DFT results

| formula | space group | case | functional | remark | result |
|---|---|---|---|---|---|
| AuCuAl2 | P21/m, no. 11 | (100) facet, 12.4 Å film | PBEsol | - | vacuum work function 4.48 eV |
| Ta5VC6 | C2/m, no. 12 | (100) facet, 6.6 Å film | PBE | - | calculated band gap E_g 0.00 eV |
| Ge7C | P-43m, no. 215 | neutral C self-interstitial, 32-atom cell, C-rich | PBE | - | formation enthalpy 2.21 eV |
| Ru3HgB | Pm-3m, no. 221 | - | MS2 | - | electronic DOS in a window of about ±0.4 eV centered on the Fermi energy 0.767 states/eV per atom; near-E_F spin polarization 1.97 %; maximum local spin moment 0.561 μB |
| hafnium(IV) silicate (HfSiO4) | I41/amd, no. 141 | (110) facet, 11.6 Å film | revPBE | doubtful: it includes the strain energy of another functional's geometry | surface energy σ 1.10 J m⁻² |
| CdZn2S3 | I-4m2 | (100) surface, 3.9 Å film | PBE | - | surface energy σ 0.30 J m⁻² |
| Ru2ZnGe | P4/mmm, no. 123 | - | SevenNet-l3i5 (machine-learned potential) | - | cell volume per atom 14.1 Å^3/atom |
| GeBi2Sb2Te7 | P-3m1, no. 164 | I on the Te site (next to 3 Ge and 3 Sb), 1 in 21 | LDA | doubtful: it includes the strain energy of another functional's geometry | energy of substitution -0.16 eV |